crystal  space group  method  volume [Å³/atom]
tetragonal ScBiO2Te  I4mm  MACE-MPA-0 (machine-learned potential)  18.6